bare NiAl(110), Si atom (in Br3Si; bonded to 3 Br, and to Ni of the surface) of reacted SiBr4 (split into Br3Si (on Al and Ni) and Br (on Al and Ni)), coverage 1.08 per nm² by RPBE ΔSCF on r²SCAN+rVV10 geometries (remark: its lab check passed, but had no case like this; other products may be lower) → EB(Si 2p3/2) (EF = 0, calibrated to one experimental line) 101.26 eV
amorphous TiO2 with 4.1 OH/nm², reaction Hf(OiPr)4 → Hf(OiPr)3* + OiPr* (Hf(OiPr)4 = tetraisopropoxohafnium), 1.46 nm² surface unit cell by rev-vdW-DF2//r²SCAN+rVV10 (remark: r2SCAN+rVV10 missed its lab check on barriers; a lower path may exist; one patch of a glass that a learned potential made) → activation barrier relative to the adsorbed state 0.72 eV, transition-state energy relative to the separated reactants -1.74 eV
ferroelectric LiTaO3 (R3c), Mo on Li's site by r²SCAN (remark: the spin is unsure) → on-site magnetic moment of Mo in the +4 charge state, integrated over the PAW sphere 0.83 μB, on-site magnetic moment of Mo in the +3 charge state, integrated over the PAW sphere 1.64 μB, on-site magnetic moment of Mo in the +2 charge state, integrated over the PAW sphere 2.40 μB, on-site magnetic moment of Mo in the +1 charge state, integrated over the PAW sphere 1.75 μB
polar orthorhombic (Pca21) ZrO2 with Sr on 3.12% of the cation sites and compensating vacancies on 1.56% of the O sites, (111) film at 0% biaxial strain, one quasi-random Zr31SrO63 cell, single domain, axis 1 the long one and 3 along the polarization as counted from fluorite by r²SCAN+rVV10 → clamped-ion e33 0.61 C/m², internal-strain contribution to the piezoelectric constant e33 -2.22 C/m², unrelaxed-ion elastic constant C33 411 GPa
aqueous-phase oxidation of the silicon–hydrogen bond in Si(OH)F2-H by peroxyacetic acid, 3 extra explicit H2O, [etchant] = 1 M, multistep oxidation pathway by DLPNO-CCSD(T)/CBS//B3LYP-D4 plus ωB97M-V/SMD solvation (remark: this method missed its lab check; in ωB97M-V/SMD it lies below a neighboring minimum, so is no barrier from that side) → relative Gibbs energy of TS2 (hydrogen transfer, 25 °C, separated reactants as zero) 46.3 kJ mol⁻¹
the reaction Rh(MeCp)(chd)* → Rh(MeCp)* + chd* on Rh(111), chd: 1,3-cyclohexadiene by optB88-vdW//rev-vdW-DF2 (remark: this method puts whole depositions too far uphill) → reaction energy E_rxn, non-interacting separate adsorbates -2.17 eV
Co(CO)3(NO) adsorbed on bare Ir(111), coverage 0.98 per nm², reacted: split into CoC2NO3 (on Ir) and CO (on Ir), 1 Co-C bond opened by r²SCAN+rVV10 (remark: this method missed its lab check; other products may be lower) → E_ads for reactive adsorption from the gas phase (negative if exothermic) -3.99 eV
molybdenum disilicide (I4/mmm, No. 139), Ta replacing Mo at a stacking fault with (110) fault plane, R = 1/4[1-11] by r²SCAN (remark: not checked against measurements) → segregation energy at the site closest to the fault plane (negative = bound) 0.014 eV, minimum segregation energy among sites near the fault, negative if attractive -0.065 eV
vapor-phase conversion of SiH(CH3)3 and AlH3 into SiH2(CH3)2 and AlH2(CH3) by exchange of ligands by ωB97X-D3(BJ) → entropy change from separated reactants to the transition state on the singlet potential energy surface at 298 K and 1 bar -146.7 J/(mol K), vibrational zero-point component of Δ‡H on the singlet PES referenced to the separated reactants 13.2 kJ mol⁻¹
IGZO (P2/m, No. 10), Ag-on-Ga substitution, Ga and Zn ordered in rows, charge -2, atom: Ga with 5 O at 1.87 to 1.99 Å, 3.2 Å from the defect by HSE06 ΔSCF on r²SCAN geometries (remark: such values missed their lab check, which had only other elements) → binding-energy shift of the Ga 2p photoemission peak from its position in the defect-free material -1.11 eV
amorphous Ta2N with one Ta atom replaced by Ru, site-averaged by r²SCAN (remark: not checked against measurements; a learned potential made the glass; sites were chosen for an easy hop of the host's atom) → vacancy-mediated migration barrier into an adjacent Ta vacancy 0.39 eV
NH3 adsorbed on hydroxylated α-Al2O3(0001), with 5.1 terminal OH and 5.1 bridging OH per nm², coverage 0.73 per nm², intact by r²SCAN+rVV10 (remark: at best metastable, as a reacted form is lower in r2SCAN+rVV10; a bond of the surface opens) → E_def(surface) 1.18 eV, deformation energy of the adsorbate 0.01 eV, interaction energy (E_int) of the distorted fragments, adsorbate and surface -2.37 eV, nonlocal correlation contribution to the adsorption energy (dispersion) -0.19 eV, change in zero-point vibrational energy on adsorption 0.14 eV, ω_max of the adsorbate (harmonic) 3536 cm^-1
Al-doped ferroelectric orthorhombic HfO2 (Pca2_1, 12.5% of cation sites) with charge-compensating vacancies on 3.12% of the O sites and the dopants successively filling adjacent cation planes perpendicular to the a axis, supercell of Hf28Al4O62, σij = 0 for all components by GGA-PBEsol (remark: not checked against measurements) → one third of the trace of the optical dielectric tensor 4.85
gaseous RuH2(CO)3, name: tricarbonyldihydridoruthenium by ωB97X-D3(BJ) → minimum C-Ru-H angle 82 °, widest angle at ruthenium between Ru–C and Ru–H bonds 175 °, θ(H–Ru–H) 87 °
[Ru(H2O)6]^3+ + H2PO4^- <=> [Ru(H2PO4)(H2O)5]^2+ + H2O (aqueous), ligand, in any protonation state: phosphate by ωB97M-V/SMD//B3LYP-D4 with no outer waters (remark: this method missed its lab check; the method's mean absolute error on like measurements is 8.1 log units) → binding constant expressed as log10 K at 25 °C 11.6, ΔG° of reaction at 25 °C -66.1 kJ mol⁻¹
gas-phase bond fission of InFI yielding InI + F by B2GP-PLYP-D3(BJ)//ωB97X-D3(BJ) (remark: not checked against measurements) → BDE at 0 K 2.78 eV